Simulation summary

formula & symmetry & case & theory & result & observed \\
\hline
YBiAlRhO6 & P-1 & - & DFT (r2SCAN) & density ρ 7.76 g/cm^3; energy relative to competing phases 54 meV atom⁻¹; E_coh per atom 5.57 eV atom⁻¹ & - \\
MgHfPt2Sb2 & P-4m2 & - & r2SCAN+rVV10 & density ρ 11.01 g/cm^3; energy relative to competing phases 9 meV atom⁻¹; E_coh per atom 5.32 eV atom⁻¹; density of states at the Fermi energy 0.00 per eV per atom & - \\
orthorhombic RhMg4LiF12 & Cmm2, #35 & - & DFT (r2SCAN) & density ρ 3.67 g/cm^3; energy relative to competing phases 13 meV atom⁻¹; E_coh per atom 4.67 eV atom⁻¹ & - \\
Ag2CdO(CO3) & Pmma & - & r2SCAN+rVV10 & density ρ 6.27 g/cm^3; energy relative to competing phases 137 meV atom⁻¹; E_coh per atom 4.24 eV atom⁻¹ & - \\
Eu2Pd3Ag14 & R-3m & - & DFT (r2SCAN) & density ρ 9.69 g/cm^3; energy relative to competing phases 23 meV atom⁻¹; E_coh per atom 3.17 eV atom⁻¹; density of states at the Fermi energy 0.37 per eV per atom & - \\
monoclinic IrCo7As16O48 & C2/m, #12 & - & r2SCAN+U & density ρ 5.93 g/cm^3; energy relative to competing phases 30 meV atom⁻¹ & - \\
Rb2PbTe2 & Ibam & - & DFT (r2SCAN) & density ρ 4.46 g/cm^3; energy relative to competing phases 22 meV atom⁻¹; E_coh per atom 2.70 eV atom⁻¹ & - \\
monoclinic AlCuSi2O6 & C2/c, #15 & - & DFT (r2SCAN) & density ρ 4.04 g/cm^3; energy relative to competing phases 105 meV atom⁻¹; E_coh per atom 6.01 eV atom⁻¹ & - \\
monoclinic Nb4TiHf2C5 & C2/m, #12 & - & DFT (r2SCAN) & density ρ 8.83 g/cm^3; energy relative to competing phases 55 meV atom⁻¹; E_coh per atom 7.54 eV atom⁻¹; density of states at the Fermi energy 0.38 per eV per atom & - \\
trigonal AuIr7Co & P-3m1, #164 & - & DFT (r2SCAN) & density ρ 20.70 g/cm^3; energy relative to competing phases 51 meV atom⁻¹; E_coh per atom 6.40 eV atom⁻¹; density of states at the Fermi energy 0.86 per eV per atom & - \\
rhombohedral Ti4Ge2N3 & R-3m, #166 & - & DFT (r2SCAN) & density ρ 5.86 g/cm^3; energy relative to competing phases 69 meV atom⁻¹; E_coh per atom 5.92 eV atom⁻¹; density of states at the Fermi energy 0.45 per eV per atom & - \\
trigonal Ga38AsN37 & P3, #143 & - & DFT (r2SCAN) & density ρ 6.11 g/cm^3; energy relative to competing phases 33 meV atom⁻¹; E_coh per atom 4.40 eV atom⁻¹ & - \\
monoclinic Zr5RbON5 & P21/m, #11 & - & DFT (r2SCAN) & density ρ 6.53 g/cm^3; energy relative to competing phases 56 meV atom⁻¹; E_coh per atom 6.60 eV atom⁻¹; density of states at the Fermi energy 0.07 per eV per atom & - \\
Cs-I & - & spin-unpolarized & r2SCAN+rVV10 & density ρ 1.88 g/cm^3; E_coh per atom 0.78 eV atom⁻¹; density of states at the Fermi energy 1.203 per eV per atom & Cs (Im-3m): density = 1.9 g/cm³ (at STP), cohesive energy = 78 kJ/mol (sublimation energy) \\
Ce3(PO4)4 & P1 & - & r2SCAN+U & density ρ 4.61 g/cm^3; energy relative to competing phases 28 meV atom⁻¹ & - \\
tetragonal Bi2RhRu2Ti4 & I4/mmm, #139 & - & DFT (r2SCAN) & density ρ 9.01 g/cm^3; energy relative to competing phases 100 meV atom⁻¹; E_coh per atom 5.12 eV atom⁻¹; density of states at the Fermi energy 0.44 per eV per atom & - \\